Computed values

| compound | space group | system | functional | computed band gap Eg [eV] |
|---|---|---|---|---|
| La2Pd2O5 | P42/m, no. 84 | - | r2SCAN+SOC | 1.45 |
| Sc2SeTe2 | R-3m, no. 166 | sheared by +2.25% between the [1-100] and [11-20] axes | r2SCAN+rVV10 | 0.35 |